Sr₃Al₂SnGe (space group Imm2, orthorhombic), (100) surface, thickness t = 6.5 Å
functional: HSE06 hybrid DFT
remark: doubtful: it includes the strain energy of another functional's geometry
E_surf: 0.9 J/m2